α-cristobalite SiO$_2$(101) with OSiMe3 and OH coverages of 2.4 and 2.4 nm⁻², surface O atom (bonded to H and Si, and to B of the adsorbate; 3.3 Å below the adsorbate-free surface's top heavy atom) beside intact adsorbed BH3, coverage 0.61 per nm² / r2SCAN+rVV10 (remark: one of several forms of this termination; at best metastable, as a reacted form is lower) / O–H bond length 0.97 angstrom / O–Si bond length 1.68 angstrom / distance from surface O to the bonded B atom of the adsorbate 1.68 angstrom
clean ($\bar{1}$11)-oriented monoclinic HfO$_2$ surface, surface O atom (bonded to H and 2 Hf; 0.1 Å above the adsorbate-free surface's top heavy atom) beside reacted H2Se (split into HSe (on Hf) and H (on O)), coverage 0.76 per nm² / r2SCAN+rVV10 (remark: other products may be lower) / O–H bond length 0.96 angstrom / smallest bond length d(O–Hf) 2.17 angstrom / longest O-Hf bond distance 2.18 angstrom
amorphous InGaZnO4 with 6.9 OH per nm², surface O atom (bonded to H and In, and to Al of the adsorbate; 0.7 Å above the adsorbate-free surface's top heavy atom) beside the adsorbed product of the step O-H* + O-AlCl2* → (O)2AlCl* + HCl (earlier: AlCl3 monomer binds at O-H and loses Cl as HCl), coverage 0.86 per nm² / r2SCAN+rVV10 (remark: one small patch, and a learned potential made the glass; the surface is metastable, as it has a lower form; the product may have lower forms) / O–H bond length 0.96 angstrom / O–In bond length 2.25 angstrom / distance from surface O to the bonded Al atom of the adsorbate 1.76 angstrom